First-principles data

According to SevenNet-0 (machine-learned potential), a neutral vacancy on the Mg sublattice (V_Mg) in MgMnSi in No. 129 (24-atom cell, from the pure elements) has a formation energy of 1.27 eV.